formula, symmetry, system, theory, result
CsNb5O13, P21/m, -, DFT (r2SCAN), bulk modulus 40 GPa
Pt3Si7, Im-3m, -, DFT (r2SCAN), density 8.19 g/cm³; energy above competing phases 298 meV/atom; cohesive energy 5.09 eV/atom; states at Fermi level 0.23 per eV per atom
InTe3(0001) surface, P-3m1, -, r2SCAN+rVV10, surface energy 0.13 J/m²
In2P2Se3S5, P21, start: r²SCAN, GW (G0W0 from r2SCAN), theoretical band gap 3.39 eV
Sc3HfB6(001) surface, Amm2, -, DFT (r2SCAN), surface energy 1.36 J/m²
Sn3O2F2, Cmc21, -, r2SCAN+rVV10, shear modulus 13 GPa; Young's modulus 34 GPa
BaCu2O4, P2/m, -, hybrid DFT (HSE06), theoretical least direct gap 3.11 eV
Ba16O15(O2), I4/mmm, -, hybrid DFT (HSE06), theoretical band gap 3.31 eV